DFT (PBEsol) run on NbTaTe5Se3 in P1 finished: ΔEf = -0.39 eV per atom
PW91 run on Re2YSiC in Cmcm finished: ΔEf = -0.49 eV per atom
PET-OMat-S (machine-learned potential) run on Na6ZnSe3S in P63mc finished: ΔEf = -1.03 eV per atom
AM05 run on Au10SrRb in P6/mmm (remark: doubtful: it includes the strain energy of another functional's geometry) finished: ΔEf = -0.26 eV per atom
DFT (PBEsol) run on Al6As3PSb2 in C2 finished: ΔEf = -0.31 eV per atom
PBE+D3(BJ) run on HgLu2S4 in Fd-3m finished: ΔEf = -1.68 eV per atom
DFT (PBE) run on GeSb2Se2Te2 in R3m, nanosheet, 1 layer thick (remark: doubtful: it includes the strain energy of another functional's geometry) finished: ΔEf = -0.14 eV per atom
revPBE run on TaSiC2 in P3m1 (remark: doubtful: it includes the strain energy of another functional's geometry) finished: ΔEf = 0.08 eV per atom
MACE-MPA-0 (machine-learned potential) run on Ga4In2N3As3 in P3m1 finished: ΔEf = -0.06 eV per atom
DFT (PBEsol) run on Nb2TaAsP2 in Cm finished: ΔEf = -0.95 eV per atom
DFT-LDA run on Al2Sc2GaYN6 in C2 (remark: doubtful: it includes the strain energy of another functional's geometry) finished: ΔEf = -1.55 eV per atom
MACE-MPA-0+D3(BJ) (machine-learned potential) run on PtHfS2Se2 in Pm finished: ΔEf = -0.88 eV per atom
PBE+D3(BJ) run on ordered Hf0.75Zr0.25O2 in I-42m finished: ΔEf = -3.48 eV per atom
PBE+D3(BJ) run on SnTaSe2S2 in Pm finished: ΔEf = -0.68 eV per atom
vdW-DF-cx run on BiSbSe2Te in C2/m, nanosheet, 1 layer thick (remark: doubtful: it includes the strain energy of another functional's geometry) finished: ΔEf = -0.20 eV per atom
DFT (PBE) run on Pb5Se4Te in C2/m (remark: doubtful: it includes the strain energy of another functional's geometry) finished: ΔEf = -0.52 eV per atom